Calculated properties

crystal & space group & functional & result \\
\hline
CoIr2Te6 & No. 12 & DFT-r2SCAN & elastic stiffness constant C46 9.6 GPa \\
WMo4 & C2/m & DFT-r2SCAN & elastic stiffness constant C11 442 GPa; elastic stiffness constant C12 194 GPa; elastic stiffness constant C13 212 GPa; elastic stiffness constant C22 452 GPa; elastic stiffness constant C23 199 GPa; elastic stiffness constant C33 439 GPa \\
BaEr2Si3O10 & P21/m & DFT-r2SCAN & elastic stiffness constant C44 32.5 GPa; elastic stiffness constant C55 58.3 GPa; elastic stiffness constant C66 58.9 GPa; elastic stiffness constant C15 -13.6 GPa; elastic stiffness constant C25 10.5 GPa; elastic stiffness constant C35 -27.4 GPa \\
ZnPd2PtO6 & No. 65 & DFT-r2SCAN & elastic stiffness constant C44 16.1 GPa; elastic stiffness constant C55 67.7 GPa; elastic stiffness constant C66 114 GPa \\
BaCoAl4 & No. 51 & DFT-r2SCAN & elastic stiffness constant C44 46.5 GPa; elastic stiffness constant C55 30.0 GPa; elastic stiffness constant C66 70.9 GPa \\
Al10Ge2O19 & No. 36 & DFT-r2SCAN & elastic stiffness constant C11 333 GPa; elastic stiffness constant C12 103 GPa; elastic stiffness constant C13 142 GPa; elastic stiffness constant C22 232 GPa; elastic stiffness constant C23 82.6 GPa; elastic stiffness constant C33 237 GPa \\
CaPtGe & No. 62 & DFT-r2SCAN & elastic stiffness constant C44 57.6 GPa; elastic stiffness constant C55 30.9 GPa; elastic stiffness constant C66 30.9 GPa \\
AgSnGe2Te4 & No. 10 & r2SCAN+rVV10 & elastic stiffness constant C46 12.1 GPa \\